GeSeS [I212121, No. 24]
functional: r2SCAN+rVV10
rigidity modulus: 16 GPa
tensile modulus: 39 GPa

CdZn2BeTe4 [P-42m, No. 111]
functional: r2SCAN+rVV10
rigidity modulus: 24 GPa
tensile modulus: 61 GPa

Ni2Sn5 [I4/m]
functional: r2SCAN
rigidity modulus: 30 GPa
tensile modulus: 80 GPa

silicon diarsenide [Pnma, No. 62]
functional: r2SCAN
rigidity modulus: 16 GPa
tensile modulus: 38 GPa

CsMg2Cu3P2 [R-3m, No. 166]
functional: PBEsol
rigidity modulus: 25 GPa
tensile modulus: 61 GPa

Ag2Be3O4 [R-3m, No. 166]
functional: r2SCAN
rigidity modulus: 53 GPa
tensile modulus: 142 GPa

K6Hf12N17 [P2/m, No. 10]
functional: r2SCAN
rigidity modulus: 82 GPa
tensile modulus: 204 GPa

AgInGeS4 [Pna21, No. 33]
functional: r2SCAN
rigidity modulus: 15 GPa
tensile modulus: 39 GPa